DFT results

| Crystal | Case | Theory | Remark | Result |
|---|---|---|---|---|
| clean Co(0001) | Cl atom (bonded to Mo) of intact adsorbed MoCl5, adsorbate coverage of 1.19 per nm² | PBEsol ΔSCF on r2SCAN+rVV10 geometries | its lab check passed, but had no case like this; at best metastable, as a reacted form is lower; a charge-transfer final state, so the main line may lie higher | Fermi-referenced Cl 2p3/2 XPS binding energy calibrated to a single measured peak 197.64 eV |
| Mo(110)-(2×1) with 0.5 ML of O in threefold hollow sites | Cl atom (bonded to Ta; Cl-Ta 2.30 Å) of intact adsorbed TaCl5, adsorbate coverage of 0.89 per nm² | r2SCAN ΔSCF on r2SCAN+rVV10 geometries | its lab check passed, but had no case like this; at best metastable, as a reacted form is lower; a charge-transfer final state, so the main line may lie higher | Fermi-referenced Cl 2p3/2 XPS binding energy calibrated to a single measured peak 198.74 eV |
| clean Cu(111) | Cl atom (in Cl3MoO; bonded to Mo, and to Cu of the surface; one of 2 alike) of the adsorbed product of the step MoOCl4 → MoOCl3* + Cl*, adsorbate coverage of 1.14 per nm² | PBEsol ΔSCF on r2SCAN+rVV10 geometries | its lab check passed, but had no case like this; may be in another magnetic state; the product may have lower forms | Fermi-referenced Cl 2p3/2 XPS binding energy calibrated to a single measured peak 198.36 eV |
| Cl-terminated Si(100)-(2×1) (one Cl per dimer atom) | surface Cl atom (bonded to Si of the adsorbate; 2.8 Å above the adsorbate-free surface's top heavy atom) beside reacted SiH2I2 (split into ClH2ISi (with Cl from the slab, with no bond to the surface) and I (on Si)), adsorbate coverage of 0.85 per nm² | HSE06 ΔSCF on r2SCAN+rVV10 geometries | its lab check passed, but had no case like this; other products may be lower | Cl 2p3/2 BE (vs. E_vac of the adsorbate-free surface, one-point calibration to experiment) 205.33 eV |
| pristine InP(110) | Cl atom (in Cl3Hf; bonded to Hf; Cl-Hf 2.34 Å; one of 2 alike) of the adsorbed product of the step HfCl4 → HfCl3* + Cl*, adsorbate coverage of 0.68 per nm² | r2SCAN ΔSCF on r2SCAN+rVV10 geometries | its lab check passed, but had no case like this; the product may have lower forms | Cl 2p3/2 BE (vs. E_vac of the adsorbate-free surface, one-point calibration to experiment) 204.85 eV |
| Ru(0001), with a quarter layer of O in hcp hollows (2×2) | Cl atom (bonded to Ti, and to 3 Ru of the surface) of intact adsorbed TiCl4, coverage 0.99 per nm² | r2SCAN ΔSCF on r2SCAN+rVV10 geometries | its lab check passed, but had no case like this; partly dissociated, with a bond stretched by over 18%; at best metastable, as a reacted form is lower; a bond of the surface opens | Fermi-referenced Cl 2p3/2 XPS binding energy calibrated to a single measured peak 198.86 eV |
| bare CoSi2(111), ending in a Si-Co-Si trilayer | Cl atom (in Cl3Mo; bonded to Mo, and to Si of the surface; one of 3 alike) of reacted MoCl5 (split into Cl3Mo (on Co and Si), Cl (on Co and Si) and Cl (on Si)), coverage 0.91 per nm² | RPBE ΔSCF on r2SCAN+rVV10 geometries | its lab check passed, but had no case like this; other products may be lower | Fermi-referenced Cl 2p3/2 XPS binding energy calibrated to a single measured peak 198.56 eV |
| bare α-Al2O3(0001) | Cl atom (bonded to Al of the surface) of reacted SnCl4 (split into Cl3Sn (on Al and O) and Cl (on Al)), coverage 0.73 per nm² | PBEsol ΔSCF on r2SCAN+rVV10 geometries | its lab check passed, but had no case like this; other products may be lower | Cl 2p3/2 BE (vs. E_vac of the adsorbate-free surface, one-point calibration to experiment) 203.03 eV |